Simulation summary

Crystal & Space group & Case & Functional & Remark & Defect formation energy [eV] \\
\hline
MoSi3C4 & Cm & neutral Si-on-C antisite (site 8 of 8), 32-atom cell, from the pure elements & DFT (LDA) & doubtful: it includes the strain energy of another functional's geometry & 2.30 \\
Pb2TiSnO6 & Amm2 & neutral O vacancy (site 2 of 5), 30-atom cell, from the pure elements & WC & doubtful: it includes the strain energy of another functional's geometry & 2.87 \\
hexagonal MoSi2 & - & neutral hydrogen interstitial (H_{i}), supercell of 27 atoms, under silicon-rich conditions & DFT (LDA) & doubtful: it includes the strain energy of another functional's geometry & 1.49 \\
Mg2SnBr6 & - & neutral Sn-on-Mg antisite in a sheet, 27-atom cell, from the pure elements & DFT (PBE) & - & 2.26 \\
MgZn3O4 & Pm-3m, #221 & neutral magnesium antisite on the zinc site (Mg_{Zn}), 32-atom host supercell, chemical potentials taken from the elemental phases & MACE-MPA-0 (machine-learned potential) & - & -2.78 \\
Ba2CuO2Te & P4/mmm & neutral Te vacancy, 24-atom cell, from the pure elements & PBE+D3(BJ) & doubtful: it includes the strain energy of another functional's geometry & 1.90 \\
WMo3S5Se3 & Cm & neutral Se vacancy (site 2 of 3), 24-atom cell, from the pure elements & PBE+D3(BJ) & - & 2.86 \\
YPtGa3 & I-4m2, #119 & neutral oxygen interstitial (O_{i}), 25-atom host supercell, chemical potentials taken from the elemental phases & MACE-MPA-0 (machine-learned potential) & - & -2.75 \\